Calculated properties

crystal; case; method; remark; total-energy change per oxygen atom of the bare film replaced by 2 F, with uptake of HF and release of H2O (exothermic if negative) [eV]; shift in bulk-based ionization potential from the bare-slab value (averaged over both surfaces) [eV]
T-phase (P42/nmc) HfO2 (110) film with 6 layers of metal ions and vacuum on both sides; indexed on a 3.6 × 3.6 × 5.2 Å cell, with 2 × (O replaced by 2 F) on each face per 26 Å² cell; one-shot HSE06 on r2SCAN+rVV10 orbitals and geometries; "not checked against measurements; it may have no barrier to the lower form; the bare film was held to its symmetry; only metastable"; -2.657; 0.00